[MACE-MPA-0 (machine-learned potential)] ZrTi2N3 in C2/c: elastic Debye temperature = 690.4 K
[MACE-MPA-0 (machine-learned potential)] ordered Sn0.25Ge0.25Si0.5O2 in C2: elastic Debye temperature = 355.9 K
[GFN1-xTB (tight binding)] Co6NiPdSi8 in R3: elastic Debye temperature = 429.4 K
[SevenNet-l3i5 (machine-learned potential)] ordered Na0.25Li0.75BO2 in P1: elastic Debye temperature = 511.8 K
[r2SCAN+D3(BJ)-ATM] ordered Ga0.5Al0.5As0.5P0.5 in I212121: elastic Debye temperature = 426.7 K
[PBEsol] titanium orthosilicate (TiSiO4) in Pmc21: elastic Debye temperature = 404.4 K
[PBEsol] ordered In0.8Ga0.2As0.4Sb0.6 in Cm: elastic Debye temperature = 217.7 K
[r2SCAN] TiSnO4 in I-4m2: elastic Debye temperature = 459.5 K